First-principles data

Compound  Symmetry  Method  Result  experiment
CoLaO3  R-3c  HSE06  theoretical Eg^dir 2.74 eV  band gap = 0.3 eV
Nb3ZrO6  R-3  HSE06  theoretical Eg^dir 2.18 eV; theoretical band-gap energy (incl. SOC) 1.94 eV  -